Computed values

[PBE] manganese tungsten silicide Mn2WSi (space group Fm-3m, #225): total magnetic moment per atom = 0.00 μB per atom
[a learned potential, which relaxed it where DFT didn't] AgBaClO2 (space group Cmcm, #63): MLIP equilibrium volume V0 = 21.12 Å³ per atom, formation energy after relaxation with a machine-learned potential only = -1.518 eV/atom, ML-predicted energy above hull at the ML-relaxed geometry = 84 meV atom⁻¹
[r²SCANh] LiLaOS (space group P4/nmm, #129): ΔEf = -2.77 eV/atom
[HSE06] Rb3(BF4)(BH4)2 (space group Imm2, #44): calculated smallest direct band-gap energy Eg,dir = 7.50 eV
[r²SCAN+D4] Se6Br4 (space group C2/m): ΔEf = 0.02 eV/atom
[r²SCAN] titanium phosphide TiP2 (space group Pnma, #62) (remark: metallic, and in good metals electrons carry most of the heat): Debye velocity vD = 5.22 km/s, max. P-wave velocity VP over all directions = 8.60 km/s, minimum acoustic velocity v_min over all propagation directions = 3.82 km/s, polycrystalline acoustic impedance = 33.6 MRayl, amorphous limit of the lattice thermal conductivity at 300 K from the Cahill model = 1.28 W/(m·K)
[r²SCAN] zinc cobalt oxide Zn3CoO4 (space group P3m1, #156): total magnetic moment per atom = 0.00 μB per atom
[PBE+U] NiAuF6 (space group R-3): total magnetic moment per atom = 0.12 μB per atom